Calculated properties

| Compound | Case | Theory | Remark | Ti-Br distance of the newly formed bond in the product [Å] |
|---|---|---|---|---|
| TiO₂ (rutile, P4₂/mnm, clean (110) surface) | etch step *Ti + *OH + HBr(g) → *Ti-Br + H2O(g) (HBr turning OH into H2O; once the site has reacted with 1 HBr), 1.15 nm² cell | r²SCAN+rVV10 | sensitive to the slab's thickness | 2.38 |